First-principles data

When the 6-cation-layer unsupported (101) slab of anatase TiO2 (space group I41/amd) (2×1 cell, bare, doped with 2 Lu for Ti and 1 O vacancy per 39 Å² cell, dopants in the second cation layer) is calculated with r²SCAN+rVV10 (remark: not checked against measurements), the solution energy (taking up bixbyite Lu2O3 and giving off rutile TiO2) is 1.036 eV per Lu and the change on doping in the vacuum-level step (face near the dopants minus far face) is -0.34 eV.
We ran PBEsol on r²SCAN+rVV10 geometries on a (10-10) slab in vacuum with 6 cation layers cleaved from bulk wurtzite AlN (space group P6_3mc) (3×2 cell, bare, doped with 1 Lu for Al per 92 Å² cell, dopants in the middle layers) (remark: not checked against measurements) and found that its solution energy (taking up rock-salt LuN and giving off wurtzite AlN) is 1.646 eV per Lu and its magnitude of the change on doping in the vacuum-level step is 0.06 eV.
When a free-standing (101) film of 6 cation layers cut from tetragonal (P42/nmc) ZrO2 (indexed on a 3.6 × 3.6 × 5.2 Å cell, bare, doped with 2 Lu for Zr and 1 O vacancy per 45 Å² cell, dopants in the middle layers) is calculated with r²SCAN on r²SCAN+rVV10 geometries (remark: not checked against measurements; the doped film is only metastable), the solution energy (taking up bixbyite Lu2O3 and giving off monoclinic ZrO2) is 0.011 eV per Lu and the magnitude of the change on doping in the vacuum-level step is 0.00 eV.